GeBi₂Se₄ [R-3m] was studied in OFR2 (remark: doubtful: it includes the strain energy of another functional's geometry), where its formation energy equals -0.07 eV/atom.
InFe₂O [I4₁/amd] was studied in GGA-PBEsol (remark: not the ground state), where its formation energy equals -0.20 eV/atom.
Pb₄AuP₂ [C2/m] was studied in r²SCAN+SOC (remark: doubtful: it includes the strain energy of another functional's geometry), where its formation energy equals 0.10 eV/atom.
CaMgGe [P-62m] was studied in GGA-PBEsol, where its formation energy equals -0.60 eV/atom.
Within rMS-RPBEl, Na₂KAsO₄ [I-42m] is found to have a formation energy of -1.63 eV/atom.
Pb₂SrBa₃O₆ [P-3m1] was studied in PBEsol+D3(BJ) (remark: doubtful: it includes the strain energy of another functional's geometry), where its formation energy equals -2.20 eV/atom.
Within r²SCAN, Mn2NiMoO6 [R3] (remark: doubtful) is found to have a formation energy of -1.85 eV/atom.
Within HSE, Co₆NiGe [P-6m2] (remark: doubtful: it includes the strain energy of another functional's geometry) is found to have a formation energy of -0.04 eV/atom.
Within LDA, Cu₆Ti₂B [Fm-3m] (remark: doubtful: it includes the strain energy of another functional's geometry) is found to have a formation energy of 0.13 eV/atom.
Within GGA-PBEsol, Ga₅Fe₂Ti [I4/mmm] is found to have a formation energy of -0.27 eV/atom.
Within r²SCAN, ordered LaTe₀.₅S₀.₅ [R-3m] is found to have a formation energy of -2.15 eV/atom.
Within r²SCAN, Ga₃Co₅ [Cmmm] is found to have a formation energy of -0.17 eV/atom.
Within r²SCAN, Al₇N₂P₂As₃ [Cm] is found to have a formation energy of -0.71 eV/atom.
Within SevenNet-l3i5 (machine-learned potential), RbPbGeO3F [P-6m2] is found to have a formation energy of -1.61 eV/atom.
NbTiHfN₃ [P3m1] was studied in r²SCAN, where its formation energy equals -1.65 eV/atom.
Co₈W₂MoTa [P3m1] was studied in HSE, where its formation energy equals 0.56 eV/atom.